GGA-PBEsol gives a neutral V$_{\mathrm{Rh}}$ center (site 1 of 3) in Rh$_{9}$Y$_{2}$Ca [#12] (36 atoms per supercell, pure elements as reference) a ΔE$_{f}$ of 1.97 eV.